Calculated properties

DFT-PBEsol predicts that K$_{3}$AlF$_{6}$ (space group I4/m, no. 87) has a CBM effective mass of 0.55 m₀. rVV10 predicts that C$_{6}$H$_{6}$O$_{4}$ (space group P2$_{1}$, no. 4) (external pressure of 4 GPa) has a CBM effective mass of 1.87 m₀. DFT (LDA) gives Ca3Al3Sn2NbO14 (space group P321) a CBM effective mass of 0.51 m₀. vdW-DF predicts that Cs$_{2}$PtF$_{6}$ (space group Fm$\bar{3}$m, no. 225) (at the lattice parameters of Cs$_{2}$NiF$_{6}$) has a CBM effective mass of 3.84 m₀. GLLB-SC predicts that BeCdHgSe3 (space group P3m1) (+0.5% biaxial strain in the (0001) plane) has a CBM effective mass of 0.09 m₀. DFT-HSE06 gives Na2AlH5 (space group P4/mmm) (+3.6% biaxial strain in the (110) plane, other dimensions held) a CBM effective mass of 0.44 m₀. HLE17 predicts that Cs$_{3}$Rb$_{2}$CuSbP (space group R3m, no. 160) has a CBM effective mass of 0.26 m₀. DFT-HSE06 gives CsSrCO$_{3}$F (space group P$\bar{6}$m2, no. 187) (ε$_{biax}$ = -3% in the (11$\bar{2}$0) plane) a CBM effective mass of 0.52 m₀.